At the r²SCAN-D4/SMD//B3LYP-D4 level, the aqueous cleavage of the Si-Si bond of SiH2-SiH2 in the ring SiH2(SiH2)3 (a cluster model of amorphous silicon) by F⁻ (with 3 extra explicit water molecules and 1 M etchant, via an associative route other than the lowest route identified) (remark: this method missed its lab check) shows a Gibbs energy barrier at 25 °C (largest rise from the reactants or any minimum reached first) of 48.0 kJ/mol. At the ωB97M-V/SMD//B3LYP-D4 level, the aqueous cleavage of the Si-O bond of Si(OH)2F-OSiH3 (a cluster model of SiO2) by NH3 (3 further explicit waters, etchant at 1 mol/L, associative path) (remark: this method missed its lab check) shows a Gibbs energy barrier at 25 °C (largest rise from the reactants or any minimum reached first) of 92.6 kJ/mol, a log10 of the Eyring rate per bond in s⁻¹ (25 °C, 1 mol/L of etchant) of -3.4 and a log10 of the second-order Eyring rate constant per bond in L mol⁻¹ s⁻¹ (25 °C, dilute limit) of -3.4. At the PBE0-D3(BJ)/SMD//B3LYP-D4 level, the aqueous cleavage of the Si-F bond of Si(OH)3-F by water (helped by NH4⁺) (with 3 extra explicit water molecules and 1 M etchant, via an associative route other than the lowest route identified) (remark: this method missed its lab check) shows a Gibbs energy barrier at 25 °C (largest rise from the reactants or any minimum reached first) of 82.2 kJ/mol. According to ωB97M-V/SMD//B3LYP-D4, HF-induced Si–N bond rupture in SiH2(NH2)–NHSiH3 (a model compound for polysilazane or hydrogen-rich nitride) in aqueous media (with 3 extra explicit water molecules and 1 M etchant, via an associative route other than the lowest route identified) (remark: this method missed its lab check; ωB97M-V's Si-N barriers are far below those from measured etch rates) has a Gibbs energy barrier at 25 °C (largest rise from the reactants or any minimum reached first) of 75.9 kJ/mol. At the r²SCAN-D4/SMD//B3LYP-D4 level, the aqueous cleavage of the Ga-O bond of Ga(OH)2(H2O)-OZn(OH)(H2O)2 (a cluster model of an oxide of In, Ga, Zn or Sn, such as IGZO or ITO) by OH⁻ (3 additional explicit water molecules, 1 M etchant, hydrolysis) (remark: this method missed its lab check; the metal has fewer neighbors than in many solids, so may react far more easily than its film; the metal may hold too few waters; ωB97M-V's barriers on metals are below measured ones; forms with a further bridge, which can be much lower, were left out) shows a Gibbs energy barrier at 25 °C (largest rise from the reactants or any minimum reached first) of 36.2 kJ/mol and a log10 of the Eyring rate per bond in s⁻¹ (25 °C, 1 mol/L of etchant) of 6.5. At the LC-ωPBE-D3(BJ)/SMD//B3LYP-D4 level, oxidative attack of aqueous HO2⁻ on the Ge–H bond of Ge(OH)3-H (extra explicit H2O: 3, etchant: 1 mol/L, reaction type: multistep oxidation) (remark: this method missed its lab check; ωB97M-V's barriers for Ge and SiGe are far above those from measured etch rates) shows a Gibbs energy barrier at 25 °C (largest rise from the reactants or any minimum reached first) of 122.2 kJ/mol and a log10 of the Eyring rate per bond in s⁻¹ (25 °C, 1 mol/L of etchant) of -8.6. According to DLPNO-CCSD(T)/CBS//B3LYP-D4 plus ωB97M-V/SMD solvation, the Si-O bond-breaking step in wet etching of low-k SiCOH (modeled by the Si(OSiH3)2(CH3)-OSiH3 cluster) by HF in water (3 additional explicit water molecules, 1 M etchant, associative mechanism) (remark: this method missed its lab check) has a Gibbs energy barrier at 25 °C (largest rise from the reactants or any minimum reached first) of 87.1 kJ/mol and a log10 of the Eyring rate per bond in s⁻¹ (25 °C, 1 mol/L of etchant) of -2.5. According to LC-ωPBE-D3(BJ)/SMD//B3LYP-D4, the aqueous oxidation of the Si-Si bond of Si(SiH3)2(OH)-SiH3 (a cluster model of silicon) by H2O2 with F⁻ (extra explicit H2O: 3, etchant: 1 M and preassociated, oxidation: multistep) (remark: this method missed its lab check) has a Gibbs energy barrier at 25 °C (largest rise from the reactants or any minimum reached first) of 98.6 kJ/mol and a log10 of the Eyring rate per bond in s⁻¹ (25 °C, 1 mol/L of preassociated etchant) of -4.5. At the ωB97M-V/C-PCM//B3LYP-D4 level, Si–N bond cleavage by F⁻ in the silicon nitride cluster model SiF3-NHSiH3 in aqueous solution (no further explicit waters, etchant at 1 mol/L, associative path) (remark: this method missed its lab check; rough, as its top isn't a saddle; with so few waters the separated reactants lie too high, so the etchant seems too reactive; ωB97M-V's Si-N barriers are far below those from measured etch rates) shows a Gibbs energy barrier at 25 °C (largest rise from the reactants or any minimum reached first) of 216.0 kJ/mol and a log10 of the Eyring rate per bond in s⁻¹ (25 °C, 1 mol/L of etchant) of -25.0. According to LC-ωPBE-D3(BJ)/SMD//B3LYP-D4, the aqueous cleavage of the Si-N bond of Si(NHSiH3)2(OH)-NHSiH3 (a cluster model of silicon nitride) by F⁻ (3 further explicit waters, etchant at 1 mol/L, associative path) (remark: this method missed its lab check; ωB97M-V's Si-N barriers are far below those from measured etch rates) has a Gibbs energy barrier at 25 °C (largest rise from the reactants or any minimum reached first) of 74.4 kJ/mol and a log10 of the Eyring rate per bond in s⁻¹ (25 °C, 1 mol/L of etchant) of -0.2. At the r²SCAN-D4/SMD//B3LYP-D4 level, HF-mediated Si–N bond scission in the SiCN model cluster Si(CH3)(NH2)2-NHSiH3 in water (with 3 extra explicit water molecules and 1 M etchant, via an associative route other than the lowest route identified) (remark: this method missed its lab check; ωB97M-V's Si-N barriers are far below those from measured etch rates) shows a Gibbs energy barrier at 25 °C (largest rise from the reactants or any minimum reached first) of 67.3 kJ/mol. According to LC-ωPBE-D3(BJ)/SMD//B3LYP-D4, the aqueous cleavage of the Si-O bond of Si(OSiH3)2Cl-OSiH3 (a cluster model of SiO2) by acid hydrolysis with H3O⁺ (3 further explicit waters, etchant at 1 mol/L, an alternative to the lowest path found, associative path) (remark: this method missed its lab check; a structure keeps a stray imaginary mode; probably too high, as the hydronium must stay beside the bond) has a Gibbs energy barrier at 25 °C (largest rise from the reactants or any minimum reached first) of 120.5 kJ/mol. According to PBE0-D3(BJ)/SMD//B3LYP-D4, the aqueous cleavage of the Sc-O bond of Sc(OH)2(H2O)-OSc(OH)2(H2O) (a cluster model of Sc2O3) by OH⁻ (3 further explicit waters, etchant at 1 mol/L, hydrolysis) (remark: this method missed its lab check; the metal has fewer neighbors than in many solids, so may react far more easily than its film; the metal may hold too few waters; ωB97M-V's barriers on metals are below measured ones; forms with a further bridge, which can be much lower, were left out) has a Gibbs energy barrier at 25 °C (largest rise from the reactants or any minimum reached first) of 47.1 kJ/mol and a log10 of the Eyring rate per bond in s⁻¹ (25 °C, 1 mol/L of etchant) of 4.5. According to LC-ωPBE-D3(BJ)/SMD//B3LYP-D4, the aqueous cleavage of the Si-Si bond of Si(SiH3)(OH)2-SiH3 (a cluster model of silicon) by water (helped by HF) (3 further explicit waters, etchant at 1 mol/L, direct path with no adduct) (remark: this method missed its lab check) has a Gibbs energy barrier at 25 °C (largest rise from the reactants or any minimum reached first) of 113.3 kJ/mol and a log10 of the Eyring rate per bond in s⁻¹ (25 °C, 1 mol/L of etchant) of -7.1. According to LC-ωPBE-D3(BJ)/SMD//B3LYP-D4, oxidative attack of aqueous HO2⁻ on the Ge–H bond of GeH3-H (+3 explicit H2O, 1 M etchant, 1-step oxidation) (remark: this method missed its lab check; ωB97M-V's barriers for Ge and SiGe are far above those from measured etch rates) has a Gibbs energy barrier at 25 °C (largest rise from the reactants or any minimum reached first) of 163.2 kJ/mol and a log10 of the Eyring rate per bond in s⁻¹ (25 °C, 1 mol/L of etchant) of -15.8. According to LC-ωPBE-D3(BJ)/SMD//B3LYP-D4, the aqueous cleavage of the Si-O bond of Si(OH)3-OCH3 (a cluster model of deposited SiO2) by acid hydrolysis with H3O⁺ (3 additional explicit water molecules, 1 M etchant, associative mechanism) (remark: this method missed its lab check; probably too high, as the hydronium must stay beside the bond) has a Gibbs energy barrier at 25 °C (largest rise from the reactants or any minimum reached first) of 69.9 kJ/mol and a log10 of the Eyring rate per bond in s⁻¹ (25 °C, 1 mol/L of etchant) of 0.5. At the r²SCAN-D4/SMD//B3LYP-D4 level, the aqueous cleavage of the Ga-P bond of Ga(OH)2(H2O)-PH2 (a cluster model of GaP) by OH⁻ (2 further explicit waters, etchant at 1 mol/L, hydrolysis) (remark: this method missed its lab check; the metal has fewer neighbors than in many solids, so may react far more easily than its film; the metal may hold too few waters; ωB97M-V's barriers on metals are below measured ones) shows a Gibbs energy barrier at 25 °C (largest rise from the reactants or any minimum reached first) of 93.1 kJ/mol and a log10 of the Eyring rate per bond in s⁻¹ (25 °C, 1 mol/L of etchant) of -3.5. According to ωB97M-V/SMD//B3LYP-D4, the aqueous cleavage of the Si-H bond of Si(SiH3)(NH2)(OH)-H (a cluster model of silicon with nitrogen) by water (extra explicit H2O: 3, medium: pure water, mechanism: associative) (remark: this method missed its lab check; probably overstates the barrier, as another protonated group would leave first) has a Gibbs energy barrier at 25 °C (largest rise from the reactants or any minimum reached first) of 86.6 kJ/mol and a log10 of the Eyring rate per bond in s⁻¹ (25 °C, in pure water) of -2.4. At the r²SCAN-D4/SMD//B3LYP-D4 level, the oxidation of the Si–Si bond in the silicon cluster model SiH2F-SiH3 by HO2⁻ in aqueous solution (3 additional explicit water molecules, 1 M etchant, stepwise oxidation, alternative to the lowest pathway found) (remark: this method missed its lab check; rough, as a constrained structure stands in for a saddle) shows a Gibbs energy barrier at 25 °C (largest rise from the reactants or any minimum reached first) of 17.6 kJ/mol. According to ωB97M-V/SMD//B3LYP-D4, the oxidation of the In–Sb bond in the InSb cluster model InCl2(H2O)-SbH2 by Br2 in aqueous solution (3 additional explicit water molecules, 1 M etchant, stepwise oxidation, alternative to the lowest pathway found) (remark: this method missed its lab check; rough, as a constrained structure stands in for a saddle; the vibrations don't confirm a saddle; the metal has fewer neighbors than in many solids, so may react far more easily than its film; the metal may hold too few waters; ωB97M-V's barriers on metals are below measured ones) has a Gibbs energy barrier at 25 °C (largest rise from the reactants or any minimum reached first) of 43.7 kJ/mol. At the LC-ωPBE-D3(BJ)/SMD//B3LYP-D4 level, the hydrolysis of the Si–H bond of Si(OH)2F-H in water (extra explicit H2O: 3, medium: pure water, mechanism: associative) (remark: this method missed its lab check) shows a Gibbs energy barrier at 25 °C (largest rise from the reactants or any minimum reached first) of 86.0 kJ/mol and a log10 of the Eyring rate per bond in s⁻¹ (25 °C, in pure water) of -2.3. According to ωB97M-V/SMD//B3LYP-D4, the aqueous cleavage of the Ga-N bond of Ga(OH)2(H2O)-NHGa(OH)2(H2O) (a cluster model of GaN) by NH2OH (by its O) (3 added explicit waters, c(etchant) = 1 mol/L, via initial addition of the new group to the metal) (remark: this method missed its lab check; the metal has fewer neighbors than in many solids, so may react far more easily than its film; the metal may hold too few waters; ωB97M-V's barriers on metals are below measured ones; forms with a further bridge, which can be much lower, were left out) has a Gibbs energy barrier at 25 °C (largest rise from the reactants or any minimum reached first) of 57.7 kJ/mol and a log10 of the Eyring rate per bond in s⁻¹ (25 °C, 1 mol/L of etchant) of 2.7. At the PBE0-D3(BJ)/SMD//B3LYP-D4 level, the wet-chemical oxidation of the Ge-Si bond in native-oxide-capped SiGe (Ge(OSiH3)(SiH3)2-SiH3 cluster) by aqueous PAA (peracetic acid) (extra explicit H2O: 3, etchant: 1 mol/L, reaction type: multistep oxidation) (remark: this method missed its lab check; ωB97M-V's barriers for Ge and SiGe are far above those from measured etch rates) shows a Gibbs energy barrier at 25 °C (largest rise from the reactants or any minimum reached first) of 78.4 kJ/mol and a log10 of the Eyring rate per bond in s⁻¹ (25 °C, 1 mol/L of etchant) of -0.9. At the DLPNO-CCSD(T)/CBS//B3LYP-D4 plus ωB97M-V/SMD solvation level, the wet-etch reaction in which aqueous HF2⁻ breaks the Si-Si bond of silicon modeled as a SiH2(OH)-SiF3 cluster (3 additional explicit water molecules, 1 M etchant, associative mechanism) (remark: this method missed its lab check) shows a Gibbs energy barrier at 25 °C (largest rise from the reactants or any minimum reached first) of 33.6 kJ/mol and a log10 of the Eyring rate per bond in s⁻¹ (25 °C, 1 mol/L of etchant) of 6.9.